{"formula": "AlMn2Si", "sg": "I4mm, no. 107", "xc": "HSE06", "bulk modulus B0 [GPa]": 190}